monoclinic hafnium oxide (space group P2<sub>1</sub>/c), Ti<sub>Hf</sub>-Y<sub>Hf</sub> complex; r2SCAN; lowest total energy found for defects 4.54 Å apart minus that of the nearest pair in the -1 charge state 0.15 eV
NdRh₃Si₂ (space group Imma), (110) face, outermost layer Si, subsurface Rh and, on the other side, outermost layer Rh, subsurface Nd; r2SCAN; average surface formation energy 2.07 J m⁻²; directionally averaged mean tensile surface stress f 1.5 N/m
monoclinic ordered InTe<sub>0.75</sub>Se<sub>0.25</sub>(010) (space group P2/c), outermost layer In<sub>2</sub>TeSe, subsurface In<sub>2</sub>Te<sub>2</sub>; r2SCAN+rVV10; outward displacement of the outermost Se atoms relative to the slab centre -0.22 Å; outward displacement of the outermost Te atoms relative to the slab centre 0.05 Å; outward displacement of the outermost In atoms relative to the slab centre -0.03 Å
orthorhombic zirconium cobalt silicide (ZrCoSi) (space group Pnma), (100) slab, outermost layer half a plane of Zr, subsurface Co; r2SCAN; E<sub>vac</sub> − E<sub>F</sub> 2.7 eV
Ba2CaBi2 (space group Cmc21), La on Ba's site, site 4a at 0 0.04 0, in the growth that favours it most; r2SCAN+rVV10 with HSE06 band edges; E<sub>form</sub> (E<sub>F</sub> at midgap) 0.53 eV
InP (indium phosphide), Zn<sub>In</sub>-V<sub>P</sub> complex; r2SCAN; complex binding energy (Zn<sub>In</sub><sup>-</sup> + V<sub>P</sub><sup>3+</sup> -> (Zn<sub>In</sub>-V<sub>P</sub>)<sup>2+</sup>, positive means attraction) 1.21 eV; complex binding energy (Zn<sub>In</sub><sup>-</sup> + V<sub>P</sub><sup>+</sup> -> (Zn<sub>In</sub>-V<sub>P</sub>)<sup>0</sup>, positive means attraction) 0.70 eV
Cu<sub>2.667</sub>Ag<sub>0.333</sub>AsS<sub>4</sub> (space group Pmn2<sub>1</sub>), statistically disordered mixed crystal; HSE06; conduction band edge near k = (0, 0, 0.34) relative to the VBM 1.06 eV; E<sub>g</sub> to the CB edge at the BZ-boundary k-point (0, 0, 0.5) 1.16 eV; conduction band edge near k = (0, 0.5, 0.25) relative to the VBM 1.19 eV; E<sub>g</sub> to the CB edge at the BZ-boundary k-point (0, 0.5, 0) 1.39 eV
ZrSiO4 (space group I41/amd), C migration by the interstitial mechanism, zircon-type, charge -2; r2SCAN; ΔE<sub>m</sub> ([1 0 0] direction) 1.57 eV; migration barrier ΔE<sub>m</sub> in all three dimensions (upper limit) 1.67 eV
triclinic Na<sub>4</sub>GeO<sub>4</sub> (sodium orthogermanate) (space group P-1), point defect C<sub>O</sub>, site 2i at 0.35 0.85 0.93; r2SCAN with HSE06 band edges (remark: further charges may be stable); number of unpaired electrons (q = +4) 0.00; number of unpaired electrons (q = +3) 1; number of unpaired electrons (q = +1) 1; number of unpaired electrons (q = 0) 2; number of unpaired electrons (q = -1) 1
orthorhombic SrTeO<sub>4</sub> (strontium tellurate) (space group Pbcn), point defect Cl<sub>O</sub>, site 8d at 0.21 0.33 0.13, in the growth that favours it most; r2SCAN with HSE06 band edges (remark: further charges may be stable); defect formation energy ΔH<sub>D</sub>,q (q = +1, E<sub>F</sub> = E<sub>V</sub>) -1.04 eV; defect formation energy ΔH<sub>D</sub>,q (q = 0, E<sub>F</sub> = E<sub>V</sub>) 1.85 eV; defect formation energy ΔH<sub>D</sub>,q (q = -1, E<sub>F</sub> = E<sub>V</sub>) 4.58 eV
cubic barium zinc molybdenum oxide (Ba<sub>2</sub>ZnMoO<sub>6</sub>) (space group Fm-3m), (100) slab, outermost layer half a plane of Ba, subsurface O, from the bulk band edges; HSE06; IP 5.0 eV
orthorhombic VOF<sub>3</sub> (vanadium oxytrifluoride) (space group Cmc2<sub>1</sub>); r2SCAN+rVV10; layer exfoliation energy 19.3 meV/Å^2; exfoliation energy 59 meV per atom; ionization potential (IP) of the isolated layer 10.39 eV; monolayer electron affinity 7.00 eV